PbRaLi2Se4 (I-42m) was studied in MS0, where its hole effective mass m_h* harmonically averaged over directions equals 0.887 m_e.